Calculated properties

crystal; symmetry; system; theory; calculated lowest direct band-gap energy E_dir [eV]
4H-germanium(101̄1) surface; P6₃/mmc; 4.2 Å slab, dangling bonds saturated with H; GGA-PBEsol; 1.690
NaBeP(112̄0) surface; P6₃/mmc; slab thickness = 9.2 Å; r²SCAN; 2.119
NaCdPS₄; I4̄; -; r²SCAN; 3.609
Sr2CeO4; Pbam; (100) surface, 6.1 Å film; r²SCAN; 2.442